Simulation summary

stannite-type CZGSe, Na substitutional on Cu, site fraction 1/8 by PET-MAD-S 1.6 (machine-learned potential) → substitution energy -1.1 eV
trigonal GeBi4Se7 (No. 164), Te substitutional on Se (site 1 of 4), site fraction 1/21 by r2SCAN+rVV10 → substitution energy 0.6 eV
trigonal K2BaTa3O9 (No. 164), Zr substitutional on Ta (site 2 of 2), site fraction 1/6 by LDA (remark: doubtful: it includes the strain energy of another functional's geometry) → substitution energy -1.5 eV
eta-Fe5Si3, Al substitutional on Fe (15-fold site), site fraction 1/20 by HSE06 → substitution energy 0.4 eV
tetragonal Sc2Pt8As (No. 123), Ge substitutional on As, site fraction 1/4 by HSE06 (remark: doubtful: it includes the strain energy of another functional's geometry) → substitution energy -0.3 eV
Pt2CuS4 (P2/m), Cd substituting for Cu, 1 in 4 by r2SCAN+D3(BJ) → substitution energy 0.1 eV
cubic Rb2PdI6 (rubidium hexaiodopalladate) (No. 225), Cs substitutional on Rb, site fraction 1/8 by TM (remark: doubtful: it includes the strain energy of another functional's geometry) → substitution energy -0.3 eV
hexagonal CaMgAl (No. 189), In substitutional on Al (next to 6 Ca and 3 Mg), site fraction 1/9 by TM (remark: doubtful: it includes the strain energy of another functional's geometry) → substitution energy -0.6 eV